With PBEsol, we obtain for substitutional O (O_Al) in the off-centre configuration in AlZr [#63] (remark: not checked against measurements; may depend on the cell's size) a defect formation energy relative to the lowest-energy O site at the Zr-rich limit where a native defect becomes spontaneous of 0.54 eV, a defect formation energy relative to the lowest-energy O site at the Al-rich limit where a native defect becomes spontaneous of 1.67 eV and a relative formation energy of O (most stable site = 0) at chemical potentials midway between the two limits of 1.10 eV.